According to HSE06+D3(BJ), Hf3S4SeTe [P3m1] (remark: doubtful: it includes the strain energy of another functional's geometry) has an energy of formation of -1.64 eV/atom.
At the LDA level, Cu$_2$HgGeSe$_2$Te$_2$ [No. 5] (remark: doubtful: it includes the strain energy of another functional's geometry) shows an energy of formation of -0.05 eV/atom.
At the LDA level, Ag$_2$ZnGeTe$_4$ [No. 121] (remark: doubtful: it includes the strain energy of another functional's geometry) shows an energy of formation of -0.06 eV/atom.
According to r2SCAN, Ta$_2$CoPt$_2$CuAl$_2$ [No. 115] has an energy of formation of -0.50 eV/atom.
According to PET-MAD-S 1.6 (machine-learned potential), NbPd [P4/nmm] has an energy of formation of -0.34 eV/atom.
At the HSE06 level, LaPtBiO [No. 129] (remark: doubtful: it includes the strain energy of another functional's geometry) shows an energy of formation of -1.79 eV/atom.
At the RPA@r²SCAN level, CoRu$_2$Al$_2$ [No. 44] shows an energy of formation of -0.16 eV/atom.
According to LDA, SnHf$_2$S$_5$Te [No. 156] (remark: doubtful: it includes the strain energy of another functional's geometry) has an energy of formation of -0.94 eV/atom.